Computed values

When Be on Al's site next to a vacancy of N in wurtzite AlN in P63mc (charge -1, spin 1/2, about Cs symmetry, nucleus: N with 4 Al at 1.88 to 1.90 Å, 1.9 Å from the atom with the most spin) is calculated with r2SCAN on HSE06 geometries (remark: in a test radical the isotropic part was over 25% off the all-electron value), the isotropic ¹⁴N hyperfine coupling a is 18.8 MHz and the axial ¹⁴N hyperfine coupling b (A∥ = a + 2b) is 1.56 MHz.